DFT results

H interstitial defect in a-In-Ga-Sn-Zn-O (In:Ga:Sn:Zn = 2:1:1:2 at.) | HISS (remark: a learned potential made the glass; the activation energy is too high, to judge by measurements on In-Ga-Zn oxides) | standard deviation over samples of the long-range migration barrier from the deepest site (charge +1) 0.18 eV
H interstitial in amorphous Sn-Zn-O (Sn:Zn = 1:2) | DFT-HSE06 (remark: a learned potential made the glass; the activation energy is too high, to judge by measurements on In-Ga-Zn oxides) | standard deviation over samples of the long-range migration barrier from the deepest site (charge +1) 0.10 eV
oxygen vacancy in 1:3:2 amorphous In-Ga-Zn oxide (In:Ga:Zn cation ratio) | HISS (remark: a learned potential made the glass; not checked against measurements) | standard deviation over samples of the long-range migration barrier from the deepest site (charge +2) 0.25 eV
H interstitial in amorphous Ga-Zn-O (Ga:Zn = 1:2) | DD-PBE0 (remark: a learned potential made the glass; the activation energy is too high, to judge by measurements) | standard deviation over samples of the long-range migration barrier from the deepest site (charge +1) 0.16 eV